- fragmentation of the Si(CH₃)₂(OC(CH₃)(CHC(CH₃)(O))) adsorbate into surface-bound Si(CH₃)(OC(CH₃)(CHC(CH₃)(O))) and CH₃ species on the nickel (111) surface: rev-vdW-DF2 Si–C distance in the transition state, breaking bond 2.26 Å, abs(ν_imag) at the TS, rigid slab 160 cm⁻¹, Bader charge on the adsorbate in the transition state (net) -0.32 e, zero-point energy correction to the forward activation energy -0.04 eV
- [In(C₂H₃N)(H₂O)₅]3+ cation in aqueous media, octahedral, singlet, ligand bound by 1 N; ligand, in any protonation state: acetonitrile: B3LYP-D4/C-PCM with no outer waters In–N(ligand) distance 2.186 Å, shortest In–OH2 bond length 2.196 Å, max. indium–water bond length r(In–O_w) 2.208 Å
- MeSO3H adsorbed on Si(100)-(2×1), with one OH and one H on each dimer, and every OH on the same side of the row, coverage 0.85 per nm², reacted: split into CH4SO2 (unbound) and O (on Si), 1 S-O bond opened: HSE06-D3//r²SCAN+rVV10 (remark: not checked against measurements; other products may be lower) reactive chemisorption energy, gas-phase reference (negative = exothermic) -2.38 eV
- free-standing wurtzite (P6_3mc) AlN(0001) slab with 2 cation layers, 2×2 lateral supercell (A = 33 Å²), F⁻ anions added on the positive polar face and H⁺ cations on the negative one, 3 per face: r²SCAN+rVV10 (remark: not checked against measurements) interlayer relaxation between cation layers 1 and 2 relative to the bulk (numbered from the positive polar surface) 0.1 %
- the gas-phase ligand exchange TiF4 + SiH2Cl2 → TiClF3 + SiH2ClF: PBE0-D3(BJ)//ωB97X-D3(BJ) (remark: not checked against measurements) enthalpy change of the reaction at 298 K -13.3 kJ/mol
- the gas-phase dissociative electron attachment e⁻ + OSiMe3 → SiMe3⁻ + O, parent molecule: trimethylsiloxyl radical: r²SCAN-D4//ωB97X-D3(BJ) (remark: not checked against measurements) thermochemical threshold at 0 K 4.32 eV
- bare Mo(110) slab, reaction MoCl5 → MoCl4* + Cl* at a full inhibitor layer of 1,3-dimethylimidazol-2-ylidene (bound by IMe → C5H7N2* + ½ H2; 2.6 per nm²), less one molecule per cell,, in-plane cell area 1.54 nm²: r²SCAN+rVV10 (remark: not checked against measurements) E_TS − E(separated reactants) -5.75 eV, barrier height measured from the adsorbed state 0.04 eV, E(adsorbed products) − E(separated reactants) -5.92 eV
- bare Ru(0001) slab, reaction Si(nPr)Cl3 → SiC3H7* + Cl* + Cl* + Cl* (Si(nPr)Cl3 = trichloro(propyl)silane), in-plane cell area 1.01 nm²: r²SCAN+rVV10 Si–Cl separation at the saddle point for the bond that breaks 2.17 Å, lower bound for the imaginary normal-mode frequency of the first-order saddle point 166 cm⁻¹
- P42/nmc-phase Hf₀.₅Zr₀.₅O₂ with 12.5% Al and 6.25% Ge cation substitution, compensated by vacancies on 3.12% of the O sites, 0 GPa, Hf₁₃Zr₁₃Al₄Ge₂O₆₂ quasirandom supercell, single configuration: GGA-PBEsol (remark: not checked against measurements; the tetragonal cell is distorted, and is tetragonal only on average) mean high-frequency relative permittivity 5.01
- the gas-phase ion-pair formation e⁻ + BFCl2 → BCl2⁺ + F⁻ + e⁻: ωB97M-V//ωB97X-D3(BJ) (remark: not checked against measurements) thermochemical threshold at 0 K 11.03 eV
- amorphous HfSiO4: DD-PBE0 on r²SCAN+rVV10 cells (remark: a learned potential made the glass) calculated E_gap with localized tail states counted 7.52 eV
- gaseous B(AsH3), name: (arsine)boron: binary-encounter-Bethe (BEB) theory on Hartree-Fock orbitals with an ωB97M-V threshold (remark: not checked against measurements) k_iz (Maxwellian, T_e = 2 eV) 1e-15 m³/s, k_iz (Maxwellian, T_e = 3 eV) 4.9e-15 m³/s, k_iz (Maxwellian, T_e = 5 eV) 2.1e-14 m³/s, k_iz (Maxwellian, T_e = 10 eV) 7.7e-14 m³/s
- adsorbed layer of N(CH₃)₂ on Si-terminated NbSi₂(10-12), slab cell with a surface area of 1.53 nm²: RPBE//rev-vdW-DF2 (remark: not checked against measurements; the surface itself rearranges; a forced packing, past saturation; may be far too high, as forms that rebuild the surface were set aside) ΔE_f per adsorbate at θ = 7.8 nm⁻² (ref. CH₄(g), NH₃(g), H₂(g)) 4.36 eV
- NH₂-functionalized α-cristobalite SiO₂(101) (4.9 groups nm⁻²), reaction N-H* + SiMe3(NMe2) → N-SiMe3* + HNMe2 (SiMe3(NMe2) = (dimethylamino)trimethylsilane), in-plane cell area 1.63 nm², pressure of the gas 10 Pa: transition-state theory on HSE06-D3(BJ)//r²SCAN+rVV10 (remark: r2SCAN+rVV10 missed its lab check on sticking probabilities; the slab has a lower form; the surface is metastable, as it has a lower form) E_a(from adsorbed state, 250 °C) in the Arrhenius rate law 1.33 eV, log k (base 10, k in s⁻¹) for the surface reaction from the adsorbed state at 250 °C -2.4, log10 of the reverse rate constant in s⁻¹ at 250 °C -4.6, log10 of the reaction probability at 250 °C -13.7
- gas-phase electron-impact dissociative ionization e + AsO(OH) → AsO⁺ + OH + 2e: r²SCAN-D4//ωB97X-D3(BJ) (remark: not checked against measurements) thermochemical threshold at 0 K 12.41 eV
- monoclinic HfO2 (P21/c), Tc on Hf's site, net spin 1 μB at charge -4 and 0 μB at charge -5: r²SCAN + one-dimensional multiphonon theory with HSE06 coupling (remark: one charge is never the lowest (negative U); an unsure charge correction; the repulsion is overstated; such values missed their lab check badly, and real capture can be far faster) direct non-radiative multiphonon capture cross-section for electrons at 300 K, defect initially in charge state -4 2.6e-22 cm²
- H_i in a-In-Zn-O (In:Zn = 5:1), site-averaged: HISS (remark: a learned potential made the glass; not checked against measurements; in r2SCAN it would probably ionise first at some sites; a larger cell would probably lower r2SCAN's barrier at some sites) lowest saddle-point energy relative to the initial site for one H hop between metals, q = -1 0.89 eV
- tetragonal PbTiO3 (P4mm), Ga on Ti's site, with the pure elements as reservoirs: HSE (remark: a hybrid suits this metal reservoir poorly; not checked against measurements) defect formation energy with E_F halfway between the VBM and CBM 4.48 eV, equilibrium charge state for a mid-gap Fermi level -1 e, E_f(q = -1, E_F = E_VBM) 6.06 eV
- amorphous oxide with a metal composition of In:Ga:Zn = 5:1:3, O atom (neighbours Ga at 1.84 Å (which has 4 O), In at 2.18 Å (6 O), In at 2.20 Å (6 O), Zn at 2.21 Å (4 O)), undefected host, quenched structure no. 1, broadening width 1 eV, energies corrected to reproduce the experimental peak in ZnO: r²SCAN with a full core hole (remark: such values missed their lab check; a learned potential made the glass) E_onset (O K-edge, σ = 0.25 Mb) 532.42 eV, centre of gravity of the oxygen K-edge X-ray absorption spectrum over 528–548 eV 538.31 eV, energy of the 1st of 2 peaks in the oxygen K-edge X-ray absorption spectrum 534.5 eV, energy of the 2nd of 2 maxima in the oxygen K-edge X-ray absorption spectrum 539.5 eV
- an extra In atom in amorphous Ta2O5, charge +2, Fermi level at mid-gap, mean over cells' lowest sites: PBEsol on r²SCAN geometries (remark: not checked against measurements; a learned potential made the glass) heat of solution relative to bulk In -0.27 eV, insertion energy relative to an isolated In atom -2.99 eV
- gaseous GeMe2I2, name: diiododimethylgermane: ωB97X-D3(BJ) germanium–carbon distance (centre to ligand) 1.938 Å, germanium–iodine distance (centre to ligand) 2.493 Å, angle subtended at Ge by two C atoms 116 deg, C-Ge-I bond angle 108 deg, angle subtended at Ge by two I atoms 108 deg
- Hf(0001) substrate with a pseudomorphic V coating, θ = 2 ML: r²SCAN+rVV10 (remark: the slab's magnetism may be an artefact) Φ 3.50 eV, shortest bond from the contact layer to a substrate Hf atom 2.86 Å, top-layer spin magnetic moment per atom (Hirshfeld, absolute value) 2.34 μB, top-layer ε_d relative to E_F 1.02 eV
- single Zn adatom on monolayer MoS₂: rev-vdW-DF2 (remark: the same calculation in r2SCAN+rVV10 missed its lab check on barriers) lowest-barrier direction's hop activation energy 0.010 eV
- gas-phase reaction e + RhCl(PF₃) → PF₃⁺ + RhCl + 2e: ωB97M-V//ωB97X-D3(BJ) (remark: not checked against measurements; a ground state's spin is unsure) thermochemical threshold at 0 K 13.04 eV